First-principles data

At the HSE06 level, the (010) surface of BaMg2S3 (Immm, No. 71) (10.3 Å film) shows a calculated E_gap of 3.1 eV.
At the r2SCAN level, the (110) surface of Co2PtCu2 (Immm, No. 71) (6.3 Å film) shows a calculated E_gap of 0.0 eV.
At the optB88-vdW level, NbMoWSe6 (Cm, No. 8) shows a calculated E_gap of 0.0 eV.
According to r2SCAN, the (11-20) surface of KZnP (P63/mmc) (8.1 Å film) has a calculated E_gap of 1.8 eV.
According to PBEsol+DMFT, Sc8Co6GaGe (I4/mmm, No. 139) has a calculated E_gap of 0.0 eV.
According to HSE06+D3(BJ), Zr2Sn3S5Se5 (Cm) has a calculated E_gap of 0.7 eV.
At the PBEsol level, Cu2Si (P-62m, No. 189) shows a calculated E_gap of 0.0 eV.
According to HSE03, the (10-10) surface of Ta3Nb3Pt2 (R32, No. 155) (10.5 Å film) has a calculated E_gap of 0.0 eV.
According to HSE06+D3(BJ), a sheet of Hf3TiS3Se5 (Pm) (2 layers) has a calculated E_gap of 1.0 eV.
According to PBEsol, the (311) surface of L12 VIr3 (4.6 Å film) has a calculated E_gap of 0.0 eV.
At the HSE06 level, LaCuIn3 (Fmm2, No. 42) shows a calculated E_gap of 0.0 eV.
At the HSE06 level, Al2AsSb (Amm2, No. 38) shows a calculated E_gap of 0.0 eV.
According to HSE06, the (001) surface of BaCuBSe3 (C2/m, No. 12) (7.1 Å film) has a calculated E_gap of 2.0 eV.
According to sX-LDA, the (100) surface of Na2CdSnS4 (I-4) (12.9 Å film) has a calculated E_gap of 2.5 eV.
According to PBEsol+D3(BJ), AgCu2Al (Pmmn, No. 59) has a calculated E_gap of 0.0 eV.
At the HSE06 level, CdZn4S2Se3 (R3m, No. 160) shows a calculated E_gap of 2.3 eV.
At the GW (G0W0@r2SCAN) level, a 2D form of 4H-CdBr2 (1 layer) shows a calculated E_gap of 6.0 eV. In experiments on bulk CdBr2 (R-3m), the band gap is 4.47 eV.
At the HSE06 level, a (110)-oriented film of BaInTaO5 (about 11 Å thick (on the ordered crystal's own axes), with Pb for the outermost Ba) shows a calculated E_gap of 4.2 eV.
At the HSE06 level, the (100) surface of CaLaZn (I4mm, No. 107) (5.4 Å film) shows a calculated E_gap of 0.0 eV.
According to HSE06, Rb3K2AgSb2 (R-3m, No. 166) has a calculated E_gap of 1.3 eV.
At the optB88-vdW level, a (10-10)-oriented film of Rh2In2Sn (about 8 Å thick (on the ordered crystal's own axes), with Pb for the outermost In) shows a calculated E_gap of 0.0 eV.
At the HSE06 level, the (001) surface of CaPb4S5 (Immm, No. 71) (10.4 Å film) shows a calculated E_gap of 1.2 eV.
According to PBEsol, the (10-10) surface of CoAuCuSn3 (P-3m1) (7.0 Å film) has a calculated E_gap of 0.0 eV.
At the EV93 level, Fr2TeCl6 (Fm-3m) shows a calculated E_gap of 3.0 eV.